Calculated properties

PBEsol gives the magnesium hafnium nitride MgHfN2 (P3m1) (-1.5% biaxial strain parallel to (11-20)) an E_strained − E_unstrained of 6.722 meV atom⁻¹ and an average in-plane normal stress (+ tensile, − compressive) of -5.964 GPa.

RS-DDH predicts that Sr2TaNO3 (Immm) has a calculated minimum direct energy gap of 1.830 eV.

MACE-MPA-0 (machine-learned potential) predicts that AuBe5-type UNi5 (+1% biaxial strain parallel to (001)) (remark: without LO-TO splitting) has a maximum zone-center phonon frequency (no LO-TO splitting) of 329 1/cm.

r²SCAN predicts that the tungsten iron germanide W4Fe5Ge (P4/mmm) has a volume per atom of 13.4 Å³ per atom.

r2SCAN+rVV10 predicts that the molybdenum titanium platinum selenide Mo2TiPtSe8 (P2/m) (at 2 gigapascals) has a volume per atom of 20.6 Å³ per atom.

HSE06 predicts that the lead tin sulfide Pb2SnS3 (Pmmn) has a volume per atom of 26.8 Å³ per atom.

r²SCAN gives the Y-Ti-Ir compound YTi2Ir2 (I4/mmm) a ΔH_f of -0.92 eV per atom.

HSE06 gives Rb3CoH6 (Fm-3m) (+1.2% biaxial strain in the (111) plane) a volume per atom of 15.8 Å³ per atom.